First-principles data

Compound & Symmetry & Case & Functional & Result \\
\hline
Ca2PtZn & Amm2 & +0.8% uniaxial strain along [010] & DFT-PBE & longest center-to-vertex distance in the Zn coordination polyhedron 2.570 Å; ⟨ε$_{⊥}$⟩ -0.233 % \\
orthorhombic ZnGeN2 & Pna21 & +1.5% uniaxial strain along [010] & DFT-PBE & longest center-to-vertex distance in the Zn coordination polyhedron 2.085 Å; ⟨ε$_{⊥}$⟩ -0.371 % \\
Mg$_{2}$SeTe$_{3}$Zn$_{2}$ & No. 42 & uniaxial strain ∥ [100]: -0.5% & DFT-r2SCAN & longest center-to-vertex distance in the Zn coordination polyhedron 2.675 Å; ⟨ε$_{⊥}$⟩ 0.139 % \\
S$_{6}$SeZn$_{7}$ & No. 44 & under biaxial strain of -1% in the (001) plane & DFT-r2SCAN & longest center-to-vertex distance in the Zn coordination polyhedron 2.431 Å; strain along the (001) plane normal 1.143 % \\